DFT results

Task: estimate the r2SCAN result for ZnScAlO4 (Cmcm).
Answer: net moment 0.00 μB per atom

Task: estimate the r2SCAN+D4 result for Ge2Te (Cmcm).
Answer: net moment 0.00 μB per atom

Q: What does r2SCAN+rVV10 give for Sillén-type BaBiO2Br (Cmcm)?
A: The net moment is 0.00 μB per atom.

Q: What does r2SCAN+rVV10 give for Sr3Al3N5 (P-1)?
A: The net moment is 0.00 μB per atom.

Q: What does r2SCAN+rVV10 give for InSmBa2Se5 (Cmc21, #36) (remark: 4f moments left out)?
A: The net moment is 0.00 μB per atom.

Task: estimate the r2SCAN result for ZnSrB2O5 (C2, #5).
Answer: net moment 0.00 μB per atom

Q: What does r2SCAN+rVV10 give for CsTaS3 (P63mc)?
A: The net moment is 0.00 μB per atom.

Task: estimate the r2SCAN result for Dion–Jacobson Nb3Sr2RbO10.
Answer: net moment 0.00 μB per atom

Task: estimate the HSE06 result for Ag5SiO4 (Pnnm).
Answer: net moment 0.00 μB per atom

Q: What does r2SCAN give for Ti4ZrN2 (R-3m, #166) (remark: the magnetic order is undecided)?
A: The net moment is 0.00 μB per atom.

Task: estimate the r2SCAN result for ordered Ta0.5Nb0.5Al3 (P4/mmm, #123).
Answer: net moment 0.00 μB per atom

Q: What does r2SCAN give for Fe9Zr2Hf (P3m1, #156)?
A: The net moment is 1.59 μB per atom.

Task: estimate the r2SCAN+rVV10 result for ScInTe3 (R-3m).
Answer: net moment 0.00 μB per atom

Q: What does r2SCAN+rVV10 give for NaGaTe2 (I-42d)?
A: The net moment is 0.00 μB per atom.

Task: estimate the r2SCAN+rVV10 result for half-Heusler PdMgSb (F-43m, #216).
Answer: net moment 0.00 μB per atom

Q: What does r2SCAN give for Pd2Y3 (R-3, #148)?
A: The net moment is 0.00 μB per atom.